First-principles data

Q: What does ωB97X-V give for the saddle point for the gas-phase WHBr4 + BH3 → WH2Br3 + BH2Br ligand-exchange reaction (doublet path, step 2 of 2)?
A: The tungsten–bromine distance for the bond that the reaction cleaves is 2.74 Å, the Mayer bond order for the tungsten–bromine bond that undergoes cleavage in the reaction is 0.45, the boron–hydrogen distance for the bond that the reaction cleaves is 1.72 Å, the Mayer bond order for the boron–hydrogen bond that undergoes cleavage in the reaction is 0.21, the tungsten–hydrogen distance for the bond that the reaction forms is 1.70 Å and the MBO of the W–H bond that forms in the reaction is 0.72.

Task: estimate the ωB97X-D3(BJ) result for the saddle point for the gas-phase WBr5 + SiH2Cl2 → WHBr4 + SiHBrCl2 ligand-exchange reaction (doublet path).
Answer: distance between the W and Br atoms of the bond being broken 2.67 Å, Mayer bond order (MBO) of the W–Br bond being broken 0.52, distance between the Si and H atoms of the bond being broken 1.73 Å, Mayer bond order (MBO) of the Si–H bond being broken 0.36, W-H distance (forming bond) 1.76 Å and MBO of the forming W–H bond 0.53